Simulation summary

formula; system; functional; orientationally averaged static dielectric constant, clamped cell; ε_min^S (static, smallest principal value); intermediate principal value of the clamped static dielectric tensor; largest principal static relative permittivity ε^S
Sc-doped monoclinic Hf₀.₅Zr₀.₅O₂ (P21/c) with Sc on 12.5% of cation sites and charge-compensating vacancies on 3.12% of O sites; stress-free, one quasi-random Hf14Zr14Sc4O62 cell; PBEsol; 18.8; 16.1; 19.6; 20.6